Computed values

Formula; Case; Functional; Nearest-neighbour N_ads–Rh_surf distance [angstrom]; Longest N–H bond in the adsorbed species [angstrom]; Intramolecular N–N bond length of the adsorbed species [angstrom]
F-precovered Rh(111) (11.9 F per nm²) with adsorbed NHNH; periodic surface cell of 1.01 square nanometres; rev-vdW-DF2; 2.05; 1.09; 1.20